Computed values

GaAlN2 [R3m]; GGA-PBEsol; formation enthalpy -1.1 eV/atom
TaNbW6 [P4/mmm]; HSE06; formation enthalpy -0.1 eV/atom
GaAl5N3As3 [P3m1]; PET-OMAD-S (machine-learned potential); formation enthalpy -0.5 eV/atom
Sc6Al2CO [Fm-3m]; r²SCAN; formation enthalpy -1.2 eV/atom
NaAlS2 [R-3m]; PET-MAD-S 1.6 (machine-learned potential); formation enthalpy -1.1 eV/atom
Pb2CdS2Se [P-3m1]; r²SCAN; formation enthalpy -0.7 eV/atom
Ti2CuB2 [Cmmm]; TM (remark: doubtful: it includes the strain energy of another functional's geometry); formation enthalpy -0.7 eV/atom
Rb2MoH4Br2 [I4/mmm]; r2SCAN+rVV10; formation enthalpy -0.5 eV/atom
NaBiHf2O6 [R3]; r²SCAN; formation enthalpy -2.9 eV/atom
La2AuSi [Amm2]; PBEsol+D3(BJ); formation enthalpy -0.7 eV/atom
La4Al3PtGe4 [C2]; PET-OMAD-S (machine-learned potential); formation enthalpy -0.8 eV/atom
PtZn3 [P63/mmc]; OFR2; formation enthalpy -0.4 eV/atom
RbHgAlF6 [P312]; SevenNet-l3i5 (machine-learned potential); formation enthalpy -2.8 eV/atom
K3Na3H4F2 [Cm]; r²SCAN; formation enthalpy -1.1 eV/atom
Ga3AlN3P [P3m1]; SevenNet-0 (machine-learned potential); formation enthalpy -0.4 eV/atom
SrCa2Ga [P4mm]; PET-OMAD-S (machine-learned potential); formation enthalpy -0.2 eV/atom
WGeSi [I4mm]; MACE-MPA-0 (machine-learned potential); formation enthalpy -0.1 eV/atom
CrP2 [P-6m2]; BEEF-vdW; formation enthalpy -0.3 eV/atom
ScTiPd2 [P4/mmm]; r²SCAN; formation enthalpy -0.7 eV/atom
ZrPS [P4/nmm]; GGA-PBEsol; formation enthalpy -1.4 eV/atom
K2GaAlO4 [P2/m]; RPA@r2SCAN; formation enthalpy -2.3 eV/atom
La2InSi [P4/mmm]; r²SCAN; formation enthalpy -0.6 eV/atom
Al2S2Te [C2/m]; r2SCAN+D3(BJ); formation enthalpy -1.0 eV/atom
Ta2InAl [I-4m2]; MACE-MPA-0 (machine-learned potential); formation enthalpy 0.1 eV/atom
Sn5Pb2Si3 [R3m]; GGA-PBEsol; formation enthalpy 0.3 eV/atom
BaTiTa2O8 [P-3m1]; MS0 (remark: doubtful: it includes the strain energy of another functional's geometry); formation enthalpy -3.1 eV/atom
Ti2C [Fd-3m]; SCAN (remark: doubtful: it includes the strain energy of another functional's geometry); formation enthalpy -0.8 eV/atom
BAl3AsSb3 [R3m]; r²SCAN; formation enthalpy -0.1 eV/atom
La2Y2PSbBi2 [P2/m]; GGA-PBEsol; formation enthalpy -1.2 eV/atom
CuGaSn [F-43m]; LDA; formation enthalpy -0.1 eV/atom
Ti4AlSiN2 [P-6m2]; LDA (remark: doubtful: it includes the strain energy of another functional's geometry); formation enthalpy -1.6 eV/atom
AuIn2Pd2Sb [R-3m]; LDA; formation enthalpy -0.4 eV/atom